Simulation summary

rev-vdW-DF2 run on WMoSeTeS2 (space group P3m1) finished: density = 7.553 g/cm3, mean nearest-neighbour distance = 2.495 Å, unit cell dimension a = 3.289 Å, cell parameter along the c axis = 12.92 Å, mean nearest-neighbour (NN) distance of tellurium for a coordination number of 3 = 2.714 Å, mean nearest-neighbour (NN) distance of sulfur for a coordination number of 3 = 2.426 Å
HSE06@PBE run on Cd2SSe (space group P3m1), (11-20) surface, 6.4 Å film finished: computed lowest direct band-gap energy E_dir = 2.629 eV
rev-vdW-DF2 run on SnSSe (space group P3m1), Mo substituting for Sn (next to 6 S), 1 in 8 finished: ΔE_sub = -0.1 eV
PBEsol+D3(BJ) run on H2CdO2 (space group P-3m1), sheet, 2 layers (remark: doubtful) finished: hole conductivity effective mass (directional harmonic mean) = 1.078 m_e
TPSS run on CSi3 (space group P3m1), substitutional As impurity at the Si site (next to 1 C), 1 in 27 finished: density of states within about 0.4 eV of the Fermi energy = 0.207 states/eV per atom
r²SCAN run on hcp Os (10-10), 7.1 Å film finished: density of states within about 0.2 eV of the Fermi energy = 1.128 states/eV per atom
LDA run on B6P4SbAs (space group C222) (remark: doubtful: it includes the strain energy of another functional's geometry) finished: enthalpy of formation = -0.2 eV/atom
GGA-PBE run on GeSiO4 (space group Cmmm), substitutional N impurity at the O site (next to 1 Ge and 2 Si), under +2% of biaxial strain in the (001) plane ({001} on the underlying tetragonal axes), 12.5% N finished: total magnetization of the cell = 1 μ_B, largest on-site spin moment = 0.578 μ_B